Computed values

Calculations on W₂Ru (space group P4/mmm) with DFT-HSE06 yield a density of states within about 0.2 eV of the Fermi energy of 0.892 states/eV per atom. Calculations on wurtzite CdO (B4-type starting model) with DFT-r2SCAN yield a formation enthalpy of -1.2 eV per atom. In the lab, CdO (monteponite, Fm-3m) shows a formation enthalpy of -258.2 kJ/mol, or -1.338 eV/atom. Calculations on CaIrGaZn (space group R3m) with DFT-PBEsol yield a ρ(300 K) of 31 micro-ohm cm. Calculations on Ni₂CuAl (space group P4/mmm) with DFT-HSE06 yield a theoretical VBM–CBM gap of 0.0 eV. Calculations on Ti₄C₂AsSe (space group P-6m2) with PBEsol+DMFT yield a largest long-lived d-shell local moment in the paramagnetic state of 0.092 Bohr magnetons, a max. instantaneous d moment of 1.558 Bohr magnetons and a m*/m_band of 1.113. Calculations on ScPt₂In (space group P4/mmm) with DFT-HSE06 yield a bulk elastic modulus of 154 GPa. With HSE06+BSE, we obtain for hexagonal ZnS (under uniaxial strain of +2.4% in the [11-20] direction) a refractive index at λ = 589 nm from the Bethe–Salpeter equation of 2.609. In the lab, unstrained ZnS (phase not stated) shows a refractive index of 2.3 (at 1000 nm). Calculations on ordered Sr₀.₂₅Ca₀.₇₅Ge (space group Cm) (under uniaxial strain of +2% in the [100] direction) with DFT-r2SCAN yield a density of states within about 0.2 eV of the Fermi energy of 0.346 states/eV per atom, a strain-induced change in total energy of 2.831 meV atom⁻¹ and a uniaxial stress (+ tensile, − compressive) of 1.686 GPa. With r²SCAN+D3(BJ), we obtain for BaBi₂O₄ (space group R-3m) an atomic volume of 20 A^3/atom. Calculations on HfMoGe (space group Pnma) (under uniaxial strain of +0.5% in the [010] direction) with SevenNet-l3i5 (machine-learned potential) yield a softest optical mode frequency at q = 0 (negative if unstable) of 68.77 cm-1. Calculations on Pd₄Cu (space group I4/mmm) with DFT-r2SCAN yield an atomic volume of 14 A^3/atom. Calculations on LiRuBr₆ (space group R-3) with DFT-r2SCAN (remark: not the ground state) yield a density ρ of 4.543 g/cm³, an average nearest-neighbour interatomic distance of 2.507 Å, a unit-cell parameter a of 6.497 Å, a c-axis length of 17.62 Å and a mean Br-site bond distance (CN = 2) of 2.609 Å.